Simulation summary

Compound & Space group & System & measured & Theory & Computed band gap [eV] \\
\hline
intermetallic Rh$_{4}$NiZn & - & (100) thin film, around 13 Å in thickness, indices relative to the ordered structure's axes, outermost Ni exchanged for Fe & - & GGA-PBEsol & 0.00 \\
intermetallic Zr$_{3}$Pt$_{2}$AuAl$_{3}$ & P-62m, hexagonal & (10-10) facet, thickness t = 5.9 Å & - & r²SCAN & 0.00 \\
cadmium telluride CdTe & Pbca, orthorhombic & (001) facet, thickness t = 8.0 Å & bulk CdTe (F-43m): band gap 1.5 eV (bulk) & HSE & 2.41 \\
ordered YAuSi$_{0.25}$Ge$_{0.75}$ & Cm, monoclinic & - & - & r2SCAN+SOC & 0.00 \\
Hf$_{4}$NbC$_{2}$N$_{3}$ & I4mm, tetragonal & (110) facet, thickness t = 6.8 Å & - & r²SCAN & 0.00 \\
ordered Mg$_{0.5}$Hg$_{0.5}$Se & I-42d, tetragonal & - & - & LDA & 0.62 \\
Ba3Sr & P-6m2 & - & - & HSEsol & 0.00 \\
Ba$_{2}$InO$_{3}$Cl & P4/nmm, tetragonal & (100) facet, thickness t = 8.4 Å & - & HSE & 2.82 \\